VMgNaO$_4$ (space group Cmcm, #63) | PET-OMat-S (machine-learned potential) | bulk modulus 82 GPa